{"compound": "NdCuGa3 (100) surface", "space_group": "I4mm", "system": "film thickness 4.2 Å", "method": "DFT-PBEsol", "surface energy [J/m²]": 1.2}
{"compound": "Rh5Zn4Si", "space_group": "P4/mmm", "system": "(101) surface, 11.6 Å film", "method": "HISS", "remark": "doubtful: it includes the strain energy of another functional's geometry", "surface energy [J/m²]": 2.2}
{"compound": "half-Heusler MnRhSb (110) surface", "system": "film thickness 4.2 Å", "method": "DFT-HSE06", "remark": "doubtful: it includes the strain energy of another functional's geometry", "surface energy [J/m²]": 1.1}
{"compound": "LaCoGe2 (001) surface", "space_group": "Cmcm", "system": "film thickness 10.5 Å", "method": "DFT-PBEsol", "surface energy [J/m²]": 1.3}